{"compound": "hexagonal TaN (tantalum(III) nitride)", "space_group": "P-62m", "system": "C trapped at a vacancy of Ta, energetically preferred inequivalent Ta site, 1-fold N coordination of C, host N moved off the lattice sites", "method": "r2SCAN meta-GGA", "remark": "not checked against measurements; the lowest interstitial has a host atom off its site, which may take a high barrier to reach; in the undisturbed crystal it would dissolve less, bind to vacancies much more strongly and perhaps move faster; includes the vacancy's move to another kind of site; a site further from the vacancy may bind it more", "binding energy of interstitial carbon to the vacancy excluding ZPE (positive for attraction) [eV]": -0.77, "binding energy Eb between the vacancy and the C interstitial (zero-point vibrations included, positive if binding is favourable) [eV]": -0.76}